{"compound": "bare a-HfO2", "system": "reaction Hf* + CH3OH(g) → Hf(OCH3)* + H* (on O) at a top Hf atom (originally bonded to 5 O), 1.19 nm² cell", "method": "rev-vdW-DF2//r2SCAN+rVV10", "remark": "not checked against measurements; one patch of a glass that a learned potential made", "reaction energy for uptake of the ligand [eV]": -2.18}
{"compound": "wurtzite Al0.67Sc0.33N doped with 12.5% Y on the cation sites", "system": "stress-free, one quasi-random Al26Sc16Y6N48 cell, single domain", "method": "HSE06 hybrid DFT", "remark": "not checked against measurements", "elastic modulus C11 [GPa]": 269, "elastic modulus C12 [GPa]": 148, "elastic modulus C13 [GPa]": 130, "elastic modulus C33 [GPa]": 180, "elastic modulus C44 [GPa]": 100}